First-principles data

## IF₅ → IF₄ + F (gas phase)
PBE0-D3(BJ)//ωB97X-D3(BJ) results
remark: not checked against measurements
bond cleavage energy at 0 K: 3.60 eV

## gas-phase dissociation Hf(NH2)(NMe2)2 → Hf(NH2)(NMe2) + NMe2
PBE0-D3(BJ)//ωB97X-D3(BJ) results
remark: not checked against measurements
bond cleavage energy at 0 K: 3.81 eV